Crystal & Space group & Functional & Result \\
\hline
RbGdCdTe3 & Cmcm & r²SCAN+rVV10 & electron mass (along c) 23 m_e; electron mass (along a) 35 m_e \\
C5H6OS2 & P21/c & r²SCAN+rVV10 & electron mass (along b) 2.1 m_e; electron mass (along a) 2.2 m_e; electron mass (along c) 15 m_e \\
TlYS2O8 & P-3m1 & r²SCAN & electron mass (in the ab plane) 0.60 m_e; electron mass (along c) 0.76 m_e \\
C6H3ClN2O4 & P212121 & r²SCAN+rVV10 & electron mass (along c) 2.9 m_e; electron mass (along a) 4.6 m_e \\